First-principles data

W2VNb [F-43m, cubic], Fe_W (next to 4 V and 4 W), 6.25% Fe doping; HSE12; density of states N(E) averaged over approximately EF ± 0.4 eV 0.594 states/eV per atom
Mo4Co3 [Cmmm], neutral Co-on-Mo antisite (14-fold site), 28-atom cell; r2SCAN+rVV10; density of states N(E) averaged over approximately EF ± 0.4 eV 1.004 states/eV per atom; spin polarization near the Fermi level -16.66 %; total spin moment per cell 21.36 Bohr magnetons; largest atomic spin magnetic moment 1.761 Bohr magnetons
Co9WTi2 [R3m, rhombohedral]; HSE06 hybrid DFT; density of states N(E) averaged over approximately EF ± 0.4 eV 0.382 states/eV per atom
GaPt2SrGe [P4/nmm, tetragonal]; optB88-vdW; density of states N(E) averaged over approximately EF ± 0.4 eV 0.541 states/eV per atom
Hf3S5Te [P3m1], Cl substituting for S (site 3 of 5), 1 in 20; HSE06+D3(BJ); density of states N(E) averaged over approximately EF ± 0.4 eV 0.210 states/eV per atom
Co2Pt2SiGe [P4mm, tetragonal], Al_Si, 1/4 substitution; HSE03; density of states N(E) averaged over approximately EF ± 0.4 eV 0.207 states/eV per atom; spin polarization near the Fermi level -35.10 %; total spin moment per cell 8.761 Bohr magnetons; largest atomic spin magnetic moment 1.641 Bohr magnetons
Rh9IrTi2 [P4/mmm, tetragonal], V_Ir^{0}, 48 atoms/cell; r2SCAN meta-GGA; density of states N(E) averaged over approximately EF ± 0.4 eV 0.871 states/eV per atom
Ir3RuCa2Si4 [P-4m2, tetragonal], V_Ru^{0}, 40 atoms/cell; DFT-LDA; density of states N(E) averaged over approximately EF ± 0.4 eV 0.460 states/eV per atom
Zr2Ni2Si3 [P21/m], Ti substituting for Zr (9-fold site), 1 in 8; DFT-LDA; density of states N(E) averaged over approximately EF ± 0.4 eV 0.498 states/eV per atom
ZrPdF6 [R-3, rhombohedral], V_Pd^{0}, 32 atoms/cell; GGA-PBEsol; density of states N(E) averaged over approximately EF ± 0.4 eV 0.380 states/eV per atom
Al10CuPtW4 [Fmmm, orthorhombic]; GGA-PBEsol; density of states N(E) averaged over approximately EF ± 0.4 eV 0.353 states/eV per atom
HfZrMoRh [F-43m], neutral Zr vacancy, 32-atom cell; r2SCAN meta-GGA; density of states N(E) averaged over approximately EF ± 0.4 eV 0.881 states/eV per atom